crystal & system & theory & remark & atomic spin population (Voronoi partitioning) [electrons] \\
\hline
diamond cubic silicon & Au–B defect pair (AuSi–BSi), charge 0, spin 1, about C1 symmetry, nucleus: Si with 4 Si at 2.35 to 2.39 Å, 3.6 Å from the atom with the most spin & PBEsol on HSE06 geometries & the ground state is unsure & 0.043 \\
4H-silicon carbide & Si–vacancy defect pair (SiC–VC), 4H polytype, charge -1, spin 1/2, on the quasi-cubic site of C and the quasi-cubic site of C, about C1 symmetry, nucleus: Si with 3 C at 1.90 to 1.97 Å, with the most spin & PBEsol on HSE06 geometries & - & 0.228 \\
monoclinic hafnium dioxide & N–N defect pair (NO–NO), charge +1, spin 1/2, on the O site with 3 Hf at a mean 2.08 Å and the O site with 3 Hf at a mean 2.08 Å, about C1 symmetry, nucleus: Hf with 6 O at 2.05 to 2.25 Å and 1 N at 2.19 Å, 2.19 Å from the atom with the most spin & r²SCAN on HSE06 geometries & - & 0.005 \\